Calculated properties

Task: estimate the r²SCAN+rVV10 result for the band of the bend of OH bonded to Si (mixed with the Si-O stretch of OH bonded to Si; the higher in wavenumber of 2 such; one mode per cell) at the reacting site before the step O-HfCl3* + N2H4 → O-HfCl2(NHNH2)* + HCl (earlier: HfCl4 binds at O-H and loses Cl as HCl) on α-cristobalite SiO₂(101) with a single-silanol density of 4.9 nm⁻² (cell covering 1.6 square nanometres).
Answer: share of the assigned vibration in the band 57 %

Task: estimate the rev-vdW-DF2 result for Ir(EtCp) adsorbed on Ir(100) (remark: this method missed its lab check).
Answer: formation energy (reference species: Ir(s), CH₄(g), H₂(g)) 4.77 eV

Q: What does r²SCAN+rVV10 give for Sc/P-codoped Hf₀.₅Zr₀.₅O₂ in the antipolar Pbca phase, 6.25 cation% Sc and 6.25 cation% P (fully relaxed Hf₁₄Zr₁₄Sc₂P₂O₆₄ supercell, one special quasi-random structure)?
A: The volume per cation is 33.32 Å3.

Task: estimate the LAK on r²SCAN geometries result for an O atom (bonded to 2 In and 1 Zn; 3.36 Å from the defect) at interstitial H (charge +1; as a hydroxyl; nearest metals Zn at 2.3 Å, Zn at 2.4 Å, In at 2.7 Å, Zn at 2.9 Å and In at 2.9 Å) in amorphous ternary oxide containing indium and zinc in a mole ratio of 2 to 1 (remark: such values missed their lab check; a learned potential made the glass).
Answer: ¹⁷O quadrupolar coupling constant C_Q 4.75 MHz

Q: What does r²SCAN ΔSCF give for the Sc_Hf-V_O complex in ordered Hf₀.₅Zr₀.₅O₂ (space group Pc) (polar orthorhombic phase, Hf and Zr in alternate (001) planes, charge -1, on the O site with 2 Hf at 2.13 to 2.25 Å and 2 Zr at 2.13 to 2.26 Å, atom: O with 1 Hf at 2.01 Å, 1 Zr at 2.12 Å and 1 Sc at 2.14 Å, 2.1 Å from the defect) (remark: such values missed their lab check)?
A: The O 1s XPS chemical shift vs. the equivalent site in the defect-free crystal is -0.37 eV, the O 1s core-level shift with respect to the site-averaged pristine bulk value is -0.59 eV, the O 1s initial-state CLS vs. the equivalent site in defect-free bulk is -0.32 eV and the final-state relaxation contribution to the O 1s BE shift from the perfect-lattice value at the same site is -0.05 eV.

Q: What does r2SCAN give for Cd diffusing by the vacancy mechanism in nickel monoaluminide (NiAl) (space group Pm3̄m) (substituting for Al, as a complex with a vacant Al site) (remark: not checked against measurements; in the lowest pair an atom of Ni has filled the Al vacancy and left its own site empty)?
A: The solute–vacancy binding energy (positive = attractive) is 0.30 eV.

Q: What does r2SCAN give for the C_Al-Ca_Al complex in sapphire (aluminum(III) oxide) (charge -3, C1 symmetry, further mode above the host's phonon bands: the only one, largest on a C with 2 O, 1 Al and 1 Ca as neighbours)?
A: The harmonic vibrational wavenumber is 908 cm⁻¹.

Q: What does HSE06 on r²SCAN geometries give for an In atom (bonded to 5 O at 2.07 to 2.30 Å) (the 3rd highest in coupling of 3 such) in amorphous In-Ga-Zn-O (In:Ga:Zn = 3:2:1) (melt-quench model no. 3, without defects) (remark: such values missed their lab check, which had only other elements; a learned potential made the glass)?
A: The ¹¹⁵In quadrupole coupling C_Q (eQV_zz/h) is -284 MHz.

Task: estimate the r²SCAN on HSE06 geometries result for the point defect Pd_Ti in rutile titanium(IV) oxide (space group P4₂/mnm) (charge -2, spin 1, about D2h symmetry, nucleus: O with 3 Ti at 1.95 to 1.96 Å, 4.55 Å from the atom with the most spin, mean of 2 alike) (remark: in a test radical the isotropic part was over 25% off the all-electron value).
Answer: isotropic hyperfine interaction with the oxygen-17 nucleus -1.08 MHz and electron–nuclear dipolar coupling constant T for ¹⁷O (A∥ = A_iso + 2T) -0.49 MHz

Task: estimate the HSE06 result for the Ca_Ga-Ca_Ga complex in wurtzite gallium mononitride (charge -1, spin 1/2, about Cs symmetry, nucleus: Ga with 4 N at 1.93 to 1.95 Å, 4.66 Å from the atom with the most spin, mean of 2 alike) (remark: the isotropic part lacks core polarization).
Answer: ⁶⁹Ga isotropic hyperfine coupling -2.49 MHz and b(⁶⁹Ga) (axial hf term, A∥ = a + 2b) 2.05 MHz

Task: estimate the r²SCAN-D4//ωB97X-D3(BJ) result for the reactant complex of the gas-phase oxidative addition Cu(hfac) + CH3CH2I → Cu(C2H5)(hfac)I (singlet; hfac: hexafluoroacetylacetonate) (remark: not checked against measurements).
Answer: ΔH_298 with respect to the isolated reactants -124.8 kJ mol⁻¹

Q: What does r²SCAN+rVV10//rev-vdW-DF2 give for CH₂CH₂OH* on Ru(0001) bearing 1.9 pre-adsorbed 1,3-cyclohexadiene (chd) molecules per nm² (1.59 nm² cell, chd: 1,3-cyclohexadiene) (remark: the same calculation in rev-vdW-DF2 missed its lab check on clean surfaces)?
A: The formation energy E_f with respect to gaseous CH₄, H₂O and H₂ is 1.61 eV.

Task: estimate the r2SCAN result for an O atom (bonded to 1 In, 1 Ga and 1 Zn; to 1 In, 1 Ga and 2 Zn without the defect; 2.94 Å from the defect) at an O vacancy holding one H (charge -1; as H on metal; the missing O was bonded to 2 Ga and 1 Zn; nearest metals Ga at 1.6 Å, Zn at 1.7 Å, Ga at 1.9 Å, Ga at 2.9 Å and Zn at 3.4 Å) in amorphous In-Ga-Zn oxide (In:Ga:Zn = 1:3:2) (remark: not checked against measurements; a learned potential made the glass; it may ionize in a larger cell; metals trap two of the electrons, and in HSE06 such forms are almost never as stable as charge +1; without the cell's charged background, about 0.2 eV higher per unit of positive charge; with the core hole its sign may differ).
Answer: initial-state O 1s binding energy relative to the average for oxygen in the defect-free film -0.16 eV and O 1s binding energy shift in the initial-state approximation, relative to the same atom without the defect -0.28 eV

Q: What does harmonic transition-state theory on RPBE//rev-vdW-DF2 give for the surface reaction SiH₄* → SiH₃* + H* over Mo(321) in the presence of 1.8 adsorbed acac groups per nm² (1.67 nm² cell, acac: acetylacetonate) (remark: an adsorbed state may be short-lived; it may split as it lands; the layer has a lower arrangement that the search missed)?
A: The log₁₀ of the forward rate constant kf (s⁻¹) at 200 °C is 12.7, the log₁₀ of the forward rate constant kf (s⁻¹) at 300 °C is 12.8 and the log₁₀ of the forward rate constant kf (s⁻¹) at 400 °C is 12.8.

Task: estimate the r²SCAN+rVV10 with HSE06 band edges result for interstitial Cr in gamma-InSe (space group R3m) (remark: a lower state may be missing; a charge may not be stable; such peaks were too low in GaN).
Answer: peak emission energy Eem for electron capture at charge +2 (if radiative) 0.80 eV

Q: What does transition-state theory with Eckart tunneling on ωB97M-V//ωB97X-D3(BJ) give for the gas-phase ligand exchange SiF4 + TiCl4 → SiClF3 + TiCl3F (remark: not checked against measurements)?
A: The log10 of the fraction of collisions leading to reaction at 100 °C (high-pressure limit) is -17.3, the log10 of the fraction of collisions leading to reaction at 200 °C (high-pressure limit) is -14.6, the log10 of the fraction of collisions leading to reaction at 300 °C (high-pressure limit) is -12.8 and the log10 of the fraction of collisions leading to reaction at 400 °C (high-pressure limit) is -11.6.

Q: What does binary-encounter-Bethe (BEB) theory on G0W0 levels//ωB97X-D3(BJ) give for gaseous Re(NMe2) (name: (dimethylamido)rhenium) (remark: not checked against measurements)?
A: The total electron-impact ionization cross section at 50 eV is 16.0 Å², the total electron-impact ionization cross section at 70 eV is 16.3 Å², the total electron-impact ionization cross section at 100 eV is 15.5 Å², the total electron-impact ionization cross section at 200 eV is 12.0 Å², the total electron-impact ionization cross section at 500 eV is 6.96 Å² and the total electron-impact ionization cross section at 1000 eV is 4.20 Å².

Q: What does r²SCAN with HSE06 band edges give for the point defect Se_P in ordered In₀.₅Al₀.₅P (space group P4̄m2) (each chemical potential set to the energy per atom of the pure element) (remark: not checked against measurements)?
A: The defect formation energy E^f for a mid-gap Fermi level is -0.29 eV and the stable charge state q at midgap EF is 1 e.

Task: estimate the r2SCAN result for Ru impurity in AlSc (space group Pm3̄m) (Δμi ≤ 0 and vacancy E_f ≥ 0 as the only bounds on the rich limits, no limits from other compounds) (remark: this method missed its lab check; this route is in doubt).
Answer: equilibrium activation energy Q for diffusion via Al vacancies in the Sc-rich limit, measured from its lowest-energy site 3.24 eV and equilibrium activation energy Q for diffusion via Al vacancies in the Al-rich limit, measured from its lowest-energy site 4.22 eV

Q: What does binary-encounter-Bethe (BEB) theory on G0W0 levels//ωB97X-D3(BJ) give for gaseous InF (name: indium monofluoride) (remark: not checked against measurements)?
A: The ionization rate constant Kiz for Maxwellian electrons at Te = 2 eV is 1.4e-16 m³/s, the ionization rate constant Kiz for Maxwellian electrons at Te = 3 eV is 1.1e-15 m³/s, the ionization rate constant Kiz for Maxwellian electrons at Te = 5 eV is 6.8e-15 m³/s and the ionization rate constant Kiz for Maxwellian electrons at Te = 10 eV is 3.5e-14 m³/s.

Q: What does r2SCAN give for Si dangling bond with two Si and one O back bonds near the Si(001)/HfO₂ interface (0.6 Å into the Si from interface 2, the lower (001) face of Si against HfO2, total charge 0, reaction: Si• + H2O → Si-OH + H) (remark: one path at one site in one model; the released atom ends up bonded, not free; the start was held apart, and is no minimum; more than one step, with one saddle converged; the path dips below its start; only H's modes are counted; not checked against measurements)?
A: The change in forward barrier height due to zero-point energy, for hydrogen is -0.191 eV, the zero-point vibrational energy (ZPVE) correction to the forward barrier height, deuterium case is -0.135 eV, the ΔZPE‡_rev (H) is -0.071 eV, the ΔE_ZPE,rev (D) is -0.050 eV, the zero-point energy of the products minus that of the reactants, with hydrogen is -0.120 eV and the ZPE correction to ΔE_rxn with D in place of H is -0.085 eV.

Task: estimate the HSE06 result for the C_O-Nb_Hf complex in monoclinic hafnium(IV) oxide (ground-state structure at each charge state q) (remark: the supercell may bias an open shell's anisotropy; not checked against measurements).
Answer: sensitivity of the defect formation energy to biaxial tensile strain in the (001) plane, charge state -2, electron chemical potential at the VBM -122 meV/% and linear coefficient of E_f(ε) for uniaxial stress in the [100] direction, ε > 0 in tension, charge state -2, εF at the VBM -108 meV/%

Q: What does PBEsol ΔSCF on r²SCAN+rVV10 geometries give for a C atom (in C2H3O2; bonded to 3 H and C) of reacted acetic acid (split into C2H3O2 (on Y) and H (on O)) on fluorinated bixbyite Y2O3(111), with 3.1 bridging F per nm² (coverage 0.52 per nm²) (remark: its lab check passed, but had no case like this; other products may be lower)?
A: The BE(C 1s) relative to E_vac of the surface prior to adsorption (single-line experimental calibration) is 290.38 eV.

Task: estimate the ωB97X-D3(BJ) result for the product complex of the gas-phase protolysis PtF6 + PH3 → Pt(PH2)F5 + HF (triplet).
Answer: Pt–F distance (bond broken in the reaction) 3.40 angstrom, Mayer bond index of the Pt-F bond that the reaction cleaves 0.03, H–P distance (bond broken in the reaction) 2.75 angstrom, Mayer bond index of the H-P bond that the reaction cleaves 0.00, separation of the platinum and phosphorus atoms between which the reaction forms a bond 2.31 angstrom and Pt–P Mayer BO (bond made in the reaction) 0.83